According to r2SCAN+rVV10, rhombohedral CsErSe2 (R-3m, no. 166) has a formation energy of -2.03 eV per atom.
At the r2SCAN+rVV10 level, monoclinic Hg2Tl6Se2S (C2/m, no. 12) shows an average Bader volume per Hg atom of 30.8 Å³, an average Bader volume per Tl atom of 30.7 Å³, an average Bader volume per Se atom of 32.0 Å³ and an average Bader volume per S atom of 27.5 Å³.
At the r2SCAN+rVV10 level, tetragonal La10Ga5Br4 (I4/mcm, no. 140) shows a magnetic moment per atom of 0.01 μ_B/atom.
According to r2SCAN, Yb3Ag2 (P4/mbm) has an average Bader volume per Yb atom of 22.2 Å³ and an average Bader volume per Ag atom of 33.1 Å³.
At the r2SCAN shifted to the HSE06 gap level, Lu2CrH6 (Fm-3m) shows a direct contribution to the absorption coefficient at 589 nm of 12 per μm and an ideal solar cell efficiency for a 0.5 μm thick absorber with direct absorption only of 28.3 %.
According to r2SCAN+rVV10, monoclinic KBiCuBr6 (C2, no. 5) has a magnetic moment per atom of 0.00 μ_B/atom.
According to r2SCAN, trigonal ScRh3Ga2 (P-3m1, no. 164) has an absolute value of the nuclear quadrupole coupling constant of gallium of 0.900 MHz and a highest zero-field quadrupole resonance frequency of the Ga nuclei of 0.450 MHz.
According to r2SCAN+rVV10, Rb2ScSe3 (Cmcm) has an interband contribution to ε2 at 3 eV of 1.0 and an interband contribution to ε2 at 5 eV of 4.4.
According to r2SCAN, orthorhombic Ta11Ru (Immm, no. 71) has an interband contribution to ε2 at 3 eV of 16 and an interband contribution to ε2 at 5 eV of 13.
At the r2SCAN level, TaFeNi14 (P4/mmm) shows a formation energy of -0.07 eV per atom.
At the r2SCAN level, tetragonal Y5ZrZn4 (P4/mmm, no. 123) shows a formation energy of -0.27 eV per atom.
According to r2SCAN, tetragonal Ti2Ru (I4/mmm, no. 139) has an interband contribution to ε2 at 0.5 eV of 77, an interband contribution to ε2 at 0.75 eV of 27, an interband contribution to ε2 at 1 eV of 12, an interband contribution to ε2 at 1.25 eV of 15, an interband contribution to ε2 at 1.5 eV of 24 and an interband contribution to ε2 at 2 eV of 36.
At the r2SCAN level, tetragonal Sc2Ti2Sb2N (I4/mmm, no. 139) shows an orbital-resolved DOS at EF for Sc 3d (eV⁻¹ per Sc atom) of 0.71, an orbital-resolved DOS at EF for Ti 3d (eV⁻¹ per Ti atom) of 0.70, an orbital-resolved DOS at EF for Sb 5s (eV⁻¹ per Sb atom) of 0.008, an orbital-resolved DOS at EF for Sb 5p (eV⁻¹ per Sb atom) of 0.13 and an orbital-resolved DOS at EF for N 2p (eV⁻¹ per N atom) of 0.074.
According to r2SCAN, orthorhombic Zr3Zn5 (Cmmm, no. 65) has an interband contribution to ε2 at 3 eV of 15 and an interband contribution to ε2 at 5 eV of 8.7.
At the r2SCAN level, NiPSe (P213) shows a plasma frequency ωp of 3.59 eV, a √⟨v_F²⟩ of 3.77 ×10⁵ m/s and a ρ0 × λ of 15.3 ×10⁻¹⁶ Ω m².
According to r2SCAN+rVV10, orthorhombic RbLuMgS3 (Cmcm, no. 63) has a conduction-band density-of-states effective mass of 0.78 m_e, an effective density of states for electrons at T = 300 K of 1.7e+19 per cm³, a gap to the next-higher conduction band of 0.39 eV, an effective mass of holes of 2.3 m_e, a m*_DOS,h of 5.6 m_e and an effective valence band density of states (300 K) of 3.3e+20 per cm³.